{"compound": "gas-phase reaction CH3C(O)OH + cyclo[OSiH2OSiH2OSiH2] → CH3C(O)OSiH2OSiH2OSiH2OH", "system": "second reactant: a molecular model of a siloxane ring of three Si; surface modeled: silica", "method": "ωB97X-D3(BJ)", "reaction entropy at 298 K and 1 bar [J/(mol K)]": -145.3, "zero-point contribution to the reaction enthalpy [kJ/mol]": 2.7}
{"compound": "ferroelectric Pca2_1 Hf0.5Zr0.5O2(111) film sandwiched between Ru(0001) electrodes under short-circuit conditions", "system": "6 cation planes thick, ordered alloy, hcp Ru strained to fit the film, abrupt single-domain model, polarization counted from cubic fluorite, with 1/2 O added and 1/2 H added for each outermost cation at its top interface, polarized away from the top interface", "method": "r²SCAN+rVV10", "remark": "not checked against measurements", "out-of-plane zero-field polarization of the structure in the film's middle (counted from cubic fluorite) [μC/cm²]": 28.5, "electric displacement field in the film's middle [μC/cm²]": 27.7, "out-of-plane strain in the film's middle (relative to the bulk at the same in-plane lattice) [%]": 0.1, "mean out-of-plane polar cation-anion offset in the bulk [Å]": 0.17}
{"compound": "the reaction H2* → 2 H* on Al/Rh-terminated RhAl(110)", "method": "r²SCAN+rVV10//rev-vdW-DF2", "remark": "not checked against measurements", "reaction energy (each species adsorbed separately) [eV]": -0.49}
{"compound": "the gas-phase dissociation MgH(OEt) → Mg(OEt) + H", "method": "PBE0-D3(BJ)//ωB97X-D3(BJ)", "remark": "not checked against measurements", "bond dissociation energy at 0 K [eV]": 2.78}
{"compound": "Al-doped antipolar orthorhombic Pbca Hf0.5Zr0.5O2 with 6.25% Al on the cation sites and 1.56% charge-compensating O vacancies on the O sites", "system": "epitaxial constraint: polar phase (111), biaxial strain +1%, orientation of lowest energy for this phase, 1 SQS, Hf15Zr15Al2O63", "method": "HSE06 on r²SCAN+rVV10 geometries", "remark": "not checked against measurements", "energy relative to the polar Pca21 film [meV per formula unit]": 8.8}
{"compound": "amorphous In-Zn-O with In:Zn = 1:1", "system": "O atom (bonded to 2 In and 2 Zn at 1.93 to 2.24 Å), quenched, defect-free, sample ID 4", "method": "r²SCAN with semicore states", "remark": "such values missed their lab check; a learned potential made the glass", "quadrupole coupling C_Q of ¹⁷O [MHz]": -1.75}
{"compound": "body-centered cubic W", "method": "r²SCAN + SOC", "remark": "not checked against measurements", "squared Drude plasma energy [eV²]": 46.3}
{"compound": "cubic SiC (3C, F-43m) with 6.25% of the carbon atoms replaced by antimony (3.0×10²¹ cm⁻³)", "system": "neutral dopants in a periodic supercell, undoped r2SCAN lattice parameters, without SOC", "method": "TASK on r²SCAN geometries", "remark": "the same calculation in HSE06 missed its lab check", "computed change in the band gap (undoped host with as many electrons in jellium) [eV]": -0.087, "optical effective mass (undoped host with as many electrons in jellium) [m_e]": 0.382, "unscreened plasma energy (undoped host with as many electrons in jellium) [eV]": 3.30}
{"compound": "a-Si3N4 surface model with 4.3 NH2 sites and 4.3 NH sites per nm²", "system": "etch step (*N)SiF3 + HF(g) + H2O(g) → *NH + H2O(g) + SiF4(g) (HF breaking the last Si-N back bond, with H2O as the proton's relay; once the site has reacted with 2 HF; the site also has a dative bond to *NH2), silicon atom with starting bonds of 1.61, 1.61 and 1.63 Å to fluorine and 1.72 and 2.15 Å to nitrogen, losing the 1.72 Å bond, 1.16 nm² simulation cell", "method": "HSE06-D3(BJ)//r²SCAN+rVV10", "remark": "not checked against measurements; one patch of a glass that a learned potential made; one site of one small amorphous model; the surface is metastable, as it has a lower form", "co-adsorption energy of both molecules before reaction (negative if bound) [eV]": -1.10}
{"compound": "hexagonal wurtzite Al0.67Sc0.33N(0001) slab between the Ir-terminated (001) surfaces of two IrAl electrodes shorted together", "system": "8 cation monolayers, alloy ordered with zigzag chains of the minor cation, misfit taken up by straining the CsCl-type IrAl, atomically abrupt interfaces, no domain walls", "method": "RPBE on r²SCAN+rVV10 geometries", "remark": "not checked against measurements; the electrode is strained by up to 5.7%", "out-of-plane electric field in the film (negative if it opposes the polarization) [MV/cm]": -2.4}
{"compound": "gaseous (dimethylamino)silane (SiH3(NMe2))", "system": "N atom (bonded to 2 C and Si), isolated gas-phase molecule", "method": "r²SCAN+rVV10", "bond length N-C [Å]": 1.45, "bond length N-Si [Å]": 1.72}
{"compound": "zinc-blende Si0.5Ge0.5", "space_group": "F-43m, #216", "system": "Ge vacancy (V_Ge), an ordered alloy, charge -2, spin 1, about D2d symmetry, nucleus: Si with 4 Ge at 2.40 to 2.41 Å, 4.19 Å from the atom with the most spin, mean of 8 alike", "method": "HSE", "remark": "a lower, rearranged state exists; the state is in doubt; the isotropic part lacks core polarization", "isotropic ²⁹Si hyperfine coupling a [MHz]": -6.03, "axial ²⁹Si hyperfine coupling b (A∥ = a + 2b) [MHz]": -1.18}
{"compound": "α-Al2O3", "system": "As on the Al site (As_Al), isotropic average, with 1e20 neutral defects per cm³", "method": "r²SCAN + T-matrix and Boltzmann transport", "remark": "this method missed its lab check", "lattice thermal conductivity at 200 K [W/(m K)]": 48.6, "lattice thermal conductivity at 400 K [W/(m K)]": 21.9, "lattice thermal conductivity at 600 K [W/(m K)]": 14.9}
{"compound": "slab model of the tetragonal HfO2 (110) surface (P42/nmc, free-standing, 6 cation layers)", "system": "atomic oxygen chemisorbed as peroxide, 2 per side in each 26 Å² surface cell, axes of the 3.6 × 3.6 × 5.2 Å cell", "method": "r²SCAN+rVV10", "remark": "not checked against measurements", "effective coordination number in cation layer 1 (counted from the surface, mean of both faces)": 7.6, "effective coordination number in cation layer 2 (counted from the surface, mean of both faces)": 6.6, "effective coordination number in cation layer 3 (counted from the surface, mean of both faces)": 6.8}
{"compound": "SiH3OH(ads) → SiH2OH(ads) + H(ads) on the Ru(0001) surface", "method": "rev-vdW-DF2", "remark": "this method missed its lab check; it probably has a faster way to split; no saddle was found on the path; a reactant or product has no intact minimum", "energy of the proposed path's top relative to the gas-phase reactant [eV]": -2.72}
{"compound": "charge-compensated Co-doped tetragonal HfO2 (P42/nmc) with Co on 3.12% of cation sites and vacancies on 1.56% of O sites", "system": "fully relaxed Hf31CoO63 supercell, one special quasi-random structure", "method": "GGA-PBEsol", "remark": "not checked against measurements", "shortest edge of the pseudocubic cell [Å]": 5.053, "middle edge of the pseudocubic cell [Å]": 5.053, "longest edge of the pseudocubic cell [Å]": 5.160}
{"compound": "single GeS sheet adopting the SnS crystal structure", "system": "at -2% strain along the zigzag axis with the other axis held, uniform polarization reversal at fixed lattice", "method": "r²SCAN+rVV10", "remark": "not checked against measurements; the gap closes away from the polar form, so it's sensitive to the k-mesh", "switching barrier [meV per 4-atom cell]": 622.98}
{"compound": "amorphous InGaZnO4", "system": "O atom (bonded to 1 In and 2 Ga; 3.02 Å from the defect) at interstitial H (charge +1; as a hydroxyl; nearest metals Ga at 2.4 Å, Zn at 2.5 Å, In at 2.7 Å, Ga at 2.8 Å and In at 3.1 Å)", "method": "r²SCAN", "remark": "not checked against measurements; a learned potential made the glass; without the cell's charged background, about 0.2 eV higher per unit of positive charge; with the core hole its sign may differ", "initial-state O 1s binding-energy shift (relative to its element's mean in the defect-free film) [eV]": 0.15, "initial-state O 1s binding-energy shift (relative to the same atom without the defect) [eV]": 0.12}
{"compound": "gas-phase dissociative electron attachment e⁻ + ZrCp(OH) → ZrCp⁻ + OH", "method": "ωB97M-V//ωB97X-D3(BJ)", "remark": "not checked against measurements; spin-contaminated", "thermochemical threshold energy at 0 K [eV]": 5.03}
{"compound": "gas-phase DEA pathway from V(SiH3)Cl3 to the fragment anion SiH3⁻ and its neutral counterpart VCl3", "method": "PBE0-D3(BJ)//ωB97X-D3(BJ)", "remark": "not checked against measurements", "thermochemical threshold energy at 0 K [eV]": 0.03}
{"compound": "isolated system of one neutral copper atom and one neutral ruthenium atom", "system": "lowest-energy state found, μ > 0 for Ru(δ+) polarity", "method": "scalar-relativistic r²SCAN", "dipole moment (1.3 Å apart) [D]": 2.68, "dipole moment (1.4 Å apart) [D]": 2.27, "dipole moment (1.5 Å apart) [D]": 1.82, "dipole moment (1.6 Å apart) [D]": 1.32, "dipole moment (1.8 Å apart) [D]": 1.01, "dipole moment (2 Å apart) [D]": 0.82}
{"compound": "CH2NCH on CsCl-type RuSi(110) terminated by both Ru and Si", "method": "r²SCAN+rVV10//rev-vdW-DF2", "remark": "the same calculation in rev-vdW-DF2 missed its lab check", "formation energy (against CH4(g), NH3(g) and H2(g)) [eV]": 3.46}
{"compound": "charge-compensated Ba-doped tetragonal Hf0.5Zr0.5O2 (P42/nmc) with Ba on 3.12% of cation sites and vacancies on 1.56% of O sites", "system": "fully relaxed Zr16Hf15BaO63 supercell, one special quasi-random structure", "method": "HSE", "remark": "not checked against measurements; the tetragonal cell is distorted, and is tetragonal only on average", "shortest edge of the pseudocubic cell [Å]": 5.111, "middle edge of the pseudocubic cell [Å]": 5.112, "longest edge of the pseudocubic cell [Å]": 5.175}
{"compound": "4H-SiC(11-20) that is otherwise covered with H", "system": "reaction SiHCl3(g) → SiCl3* + H* (dissociative adsorption; SiCl3 goes to the Si atom and H to the C atom) at two bonded surface atoms (bare Si and bare C), surface supercell of 1.07 nm²", "method": "RPBE//r²SCAN+rVV10", "remark": "not checked against measurements", "adsorption energy before reaction (negative if bound) [eV]": 0.24, "reaction energy (from the separated reactants to the product) [eV]": -1.84}